C₂Hf₄InLi [#187] / r²SCAN / V/N: 17.9 Å³ per atom
At₂Cd [#166], under 1 GPa pressure / optB88-vdW (remark: without LO-TO splitting) / highest optical phonon frequency at Γ: 122 cm⁻¹
ordered Hf₀.₅Zr₀.₅S₂ [#164], under biaxial strain of +1.5% in the (0001) plane / r²SCAN+D3(BJ) / cell length a: 3.699 angstrom / c-axis lattice parameter: 11.62 angstrom / calculated density: 4.798 g/cm³ / average nearest-neighbor distance: 2.560 angstrom / minimum first-shell coordination distance d_min of S: 2.552 angstrom / longest S bond length in the first coordination shell: 2.569 angstrom
Al₃Ga₂InP₆ [#115], under 1 GPa pressure / r²SCAN (remark: without LO-TO splitting) / highest optical phonon frequency at Γ: 474 cm⁻¹
CaGeO [#129], at the lattice parameters of CaGeN / GGA-PBEsol / density of states within about 0.2 eV of the Fermi energy: 0.272 states/eV per atom / intraband plasma frequency ωp (isotropic average): 5.905 eV / ωp (basal plane): 6.915 eV / intraband plasma energy for polarisation parallel to the c axis: 2.995 eV / direction-averaged resistivity scaling figure of merit (ρ0λ): 13.57 10⁻¹⁶ Ω m² / ρλ perpendicular to the c-axis: 10.52 10⁻¹⁶ Ω m²
potassium hexafluorobromate(V) (KBrF₆) [#148] / HSE / calculated energy band gap: 5.13 eV
Cu4AgAl5 [P4/mmm] / HSE / ΔHf: -0.12 eV atom⁻¹
Fe₂NaSe₄Tl [#5] / r²SCAN (remark: doubtful: it relaxed to a cell whose proportions differ from the given one's by over 8%) / ΔHf: -0.62 eV atom⁻¹
CGe₄Si₅ [#119] / DFT-LDA / density of states within about 0.2 eV of the Fermi energy: 0.066 states/eV per atom
Rb2K2AuICl2 [P2/m] / r²SCAN+SOC / V/N: 38.8 Å³ per atom
BaIn₂ [#74], under biaxial strain of -1.5% in the (001) plane / GGA-PBEsol (remark: without LO-TO splitting) / highest optical phonon frequency at Γ: 146 cm⁻¹
Al₄YZr [#216] / AM05+U / calculated energy band gap: 0.00 eV
InIrRhTi [#119] / MACE-MPA-0 (machine-learned potential) / softest optical mode frequency at q = 0 (negative if unstable): 115.6 cm⁻¹
NaHTe [P21/m] / r²SCAN / ΔHf: -0.49 eV atom⁻¹
CrCu₄ [#12] / vdW-DF3-opt1 / V/N: 11.3 Å³ per atom
LiCd2GaTe4 [I-42m], at 3 GPa / HSE / calculated energy band gap: 2.34 eV
Au₄CsI₂Rb₅ [#5] / r²SCAN+D3(BJ)-ATM+SOC / ΔHf: -0.73 eV atom⁻¹
NiAs-type magnesium telluride [#194], shear strain of +3% between the [11̄00] and [112̄0] directions / r²SCAN / softest optical mode frequency at q = 0 (negative if unstable): 91.98 cm⁻¹ / ⟨ε∞⟩: 7.590 / n_avg (long-wavelength limit, mean over directions): 2.755
Mg5PdZn [P4/mmm] / HISS (remark: without LO-TO splitting) / highest optical phonon frequency at Γ: 288 cm⁻¹
Pb₄S₂SeTe [#65] / MACE-MPA-0 (machine-learned potential) (remark: doubtful: the cell and its end members may not have kept one structure) / ΔH_mix relative to Pb₄Se₃Te (Cmmm) and Pb₄S₃Te (Cmmm): 15.37 meV/atom
Al₂Ga₂InN₅ [#44] / r²SCAN+D3(BJ)-ATM / V/N: 11.7 Å³ per atom
SiZn₂ [#225], under biaxial strain of +1% in the (001) plane / HSE12s / calculated energy band gap: 0.00 eV
In₂MgSe₂Te₂ [#1] / GGA-PBEsol / V/N: 31.2 Å³ per atom
BaClO₂Sb [#63] / r²SCAN+D3(BJ)-ATM / ΔHf: -2.37 eV atom⁻¹
ordered In₀.₂₅Al₀.₇₅As [#38] / r²SCAN (remark: without LO-TO splitting) / highest optical phonon frequency at Γ: 371 cm⁻¹
Ni₂YZn₄ [#139] / SCAN+rVV10 / density of states within about 0.2 eV of the Fermi energy: 0.449 states/eV per atom
FeNb₂PtSn₂ [#122], (100) biaxial strain, ε∥ = +3%, ε⊥ = 0 / HSE (remark: without LO-TO splitting) / highest optical phonon frequency at Γ: 250 cm⁻¹
MgS₆Sr₅ [#12], -2.4% axial strain in the [010] direction / GGA-PBEsol (remark: without LO-TO splitting) / highest optical phonon frequency at Γ: 265 cm⁻¹
Mg₅PbSe₆ [#12] / GGA-PBEsol / V/N: 21.7 Å³ per atom
AuInTeSe [P1] / GGA-PBEsol / hole conductivity effective mass (directional harmonic mean): 0.718 m_0 / Hill shear modulus: 10.76 GPa / Hill-averaged Young's modulus: 28.31 GPa / max. Γ phonon freq. (computed cell): 218.2 cm⁻¹ / ΔH_mix relative to AuInTe₂ (P1) and AuInSe₂ (P1): 8.168 meV/atom / polycrystalline Poisson's ratio ν (Hill average): 0.315
AlNi₄Y [#65] / PET-OMat-S (machine-learned potential) / ΔHf: -0.53 eV atom⁻¹
At2I [C2] / DFT-LDA / softest optical mode frequency at q = 0 (negative if unstable): 15.22 cm⁻¹